{"formula": "Sc3GeTe2", "sg": "C2/c", "case": "(010) surface, 6.0 Å film", "xc": "SOGGA", "electronic DOS in a window of about ±0.2 eV centered on the Fermi energy [states/eV per atom]": 0.596}
{"formula": "CuAgBaSb2", "sg": "#129", "xc": "DFT (PBEsol)", "E_f [eV per atom]": -0.53}